Simulation summary

When the gas-phase dissociation Ni(CO)2(NCMe)⁺ (rearranged) → Ni(CO)2⁺ + MeCN (NCMe: acetonitrile) is calculated with ωB97M-V//ωB97X-D3(BJ) (remark: not checked against measurements; unsure, as CCSD(T) disagrees; the double hybrid and the other functionals disagree), the dissociation energy at 0 K is 1.94 eV.
When the gas-phase dissociation As(NH2)(OtBu)2⁺ → As(NH2)(OtBu)⁺ + OtBu is calculated with ωB97M-V//ωB97X-D3(BJ) (remark: not checked against measurements), the dissociation energy at 0 K is 1.41 eV.
We ran ωB97M-V//ωB97X-D3(BJ) on the gas-phase dissociation SiF2(SMe)⁺ → SiF2 + SMe⁺ (rearranged) (remark: not checked against measurements) and found that its dissociation energy at 0 K is 1.88 eV.
We ran ωB97M-V//ωB97X-D3(BJ) on the gas-phase dissociation AlH(SMe)⁺ → AlH + SMe⁺ (rearranged) (remark: not checked against measurements) and found that its dissociation energy at 0 K is 3.30 eV.
We ran ωB97M-V//ωB97X-D3(BJ) on the gas-phase dissociation W(CO)4(py)⁺ → W(CO)4⁺ + pyridine (py: pyridine) (remark: not checked against measurements; far from the other functionals) and found that its dissociation energy at 0 K is 2.81 eV.
When the gas-phase dissociation GaCl2(NMe2)⁺ → GaCl2 + NMe2⁺ (rearranged) is calculated with ωB97M-V//ωB97X-D3(BJ) (remark: not checked against measurements), the dissociation energy at 0 K is 0.53 eV.
When the gas-phase dissociation NbF4(OiPr)⁻ → NbF4⁻ + OiPr is calculated with ωB97M-V//ωB97X-D3(BJ) (remark: not checked against measurements), the dissociation energy at 0 K is 3.87 eV.
We ran ωB97M-V//ωB97X-D3(BJ) on the gas-phase dissociation MnCp(CO)(OH2)⁺ → Mn(CO)(OH2)⁺ + Cp (remark: not checked against measurements) and found that its dissociation energy at 0 K is 3.44 eV.
When the gas-phase dissociation ScCl2(NiPr2)⁻ → ScCl2⁻ + NiPr2 is calculated with ωB97M-V//ωB97X-D3(BJ) (remark: not checked against measurements), the dissociation energy at 0 K is 3.39 eV.
We ran ωB97M-V//ωB97X-D3(BJ) on the gas-phase dissociation Zr(tBu)(OMe)3⁺ → Zr(OMe)3 + tBu⁺ (remark: not checked against measurements) and found that its dissociation energy at 0 K is 2.39 eV.
When ZrF4(AsH3)⁻(g, loosely bound complex) → ZrF4⁻(g) + AsH3(g) is calculated with ωB97M-V//ωB97X-D3(BJ) (remark: not checked against measurements), the dissociation energy at 0 K is 0.18 eV.
When the gas-phase dissociation Mn(OH)(acac)⁺ → Mn(OH)⁺ + acac (acac: acetylacetonato) is calculated with ωB97M-V//ωB97X-D3(BJ) (remark: not checked against measurements), the dissociation energy at 0 K is 4.23 eV.
When the gas-phase dissociation MoO2Cl2(thf)⁺ (in loosely held pieces) → MoO2Cl2⁺ + THF (thf: tetrahydrofuran) is calculated with ωB97M-V//ωB97X-D3(BJ) (remark: not checked against measurements), the dissociation energy at 0 K is 2.88 eV.
We ran ωB97M-V//ωB97X-D3(BJ) on the gas-phase dissociation Hf(NMe2)3(O2CH)⁻ → Hf(NMe2)2(O2CH)⁻ + NMe2 (remark: not checked against measurements; the ion is at best metastable) and found that its dissociation energy at 0 K is 3.69 eV.
We ran ωB97M-V//ωB97X-D3(BJ) on the gas-phase dissociation MoO2H(iPr-amd)⁺ (rearranged) → MoO2(iPr-amd)⁺ + H (iPr-amd: N,N'-diisopropylacetamidinato) (remark: not checked against measurements) and found that its dissociation energy at 0 K is 3.38 eV.
We ran ωB97M-V//ωB97X-D3(BJ) on the gas-phase dissociation TeCl(OtBu)⁻ → Te(OtBu) + Cl⁻ (remark: not checked against measurements) and found that its dissociation energy at 0 K is 1.08 eV.
When the gas-phase dissociation Y(NH2)(OEt)2⁻ → Y(OEt)2 + NH2⁻ is calculated with ωB97M-V//ωB97X-D3(BJ) (remark: not checked against measurements), the dissociation energy at 0 K is 3.71 eV.
When the gas-phase dissociation Ti(OMe)4(AsH3)⁻ (in loosely held pieces) → Ti(OMe)4⁻ + AsH3 is calculated with ωB97M-V//ωB97X-D3(BJ) (remark: not checked against measurements), the dissociation energy at 0 K is 0.26 eV.
When the gas-phase dissociation MoCl3(NCMe)⁻ (rearranged) → MoCl2(NCMe)⁻ + Cl (NCMe: acetonitrile) is calculated with ωB97M-V//ωB97X-D3(BJ) (remark: not checked against measurements; the ion may have a lower form; a ground state's spin is unsure), the dissociation energy at 0 K is 3.82 eV.